{"formula": "monoclinic ZrO2", "case": "fluorine–vacancy complex (F_O–V_O), charge 0, spin 1/2, on the O site with 4 Zr at a mean 2.21 Å and the O site with 3 Zr at a mean 2.09 Å, about C1 symmetry, nucleus: Zr with 6 O at 2.04 to 2.31 Å, 3.33 Å from the atom with the most spin", "xc": "r²SCAN on HSE06 geometries", "remark": "hardly checked against measurements for such a metal; much of the isotropic part may be the PAW potential's error; the isotropic part is numerically unsure by about 3 MHz; the orbital term is left out, and may be large; the isotropic part lacks core polarization; in a test radical the isotropic part was over 25% off the all-electron value", "⁹¹Zr isotropic hyperfine coupling constant [MHz]": 8.46}